second intermediate in the aqueous cleavage of the Ge-O bond of Ge(OH)-OGeOH (a cluster model of GeO) by water, 3 further explicit waters, in pure water, associative path; at this point: adduct by B3LYP-D4/C-PCM -> Ge-O bond distance (bond to the leaving group) 2.095 Å
second intermediate in the aqueous cleavage of the Ge-O bond of Ge(OH)F2-OSiH3 (a cluster model of SiGe's oxide) by HF2⁻, 3 further explicit waters, etchant at 1 mol/L, associative path; at this point: adduct by B3LYP-D4/C-PCM -> Ge-O bond distance (bond to the leaving group) 1.893 Å
the transition state in the aqueous cleavage of the Ge-O bond of Ge(SiH3)3-OH (a cluster model of SiGe) by H2O2 (keeping its O-O bond), 3 further explicit waters, etchant at 1 mol/L, direct path with no adduct; at this point: Ge-O forms, Ge-O breaks and 4 H transfers by B3LYP-D4/C-PCM -> Ge-O bond distance (bond to the leaving group) 2.005 Å, imaginary frequency (absolute value) 311 cm^-1, d(Ge–O) of the forming bond 2.227 Å, angle between the forming bond and the leaving-group bond 167 degrees
first TS for hydrolysing the Ge-O bond of the Ge(OH)-OGeOH cluster, a model of GeO, in acid with H3O⁺ in water, 3 further explicit waters, etchant at 1 mol/L, associative path; at this point: Ge-O forms by B3LYP-D4/C-PCM -> Ge-O bond distance (bond to the leaving group) 1.820 Å, imaginary frequency (absolute value) 44 cm^-1, d(Ge–O) of the forming bond 3.232 Å, angle between the forming bond and the leaving-group bond 77 degrees
the third intermediate in the aqueous cleavage of the Ge-O bond of Ge(OH)3-OGe(OH)3 (a cluster model of GeO2) by acid hydrolysis with H3O⁺, 6 further explicit waters, etchant at 1 mol/L, associative path; at this point: adduct by B3LYP-D4/C-PCM -> Ge-O bond distance (bond to the leaving group) 2.147 Å
INT3 for the aqueous F⁻ cleavage of the Ge-O bond in the Ge(OH)-OGeOH cluster model of GeO, 3 further explicit waters, etchant at 1 mol/L, associative path; at this point: adduct by B3LYP-D4/C-PCM -> Ge-O bond distance (bond to the leaving group) 2.086 Å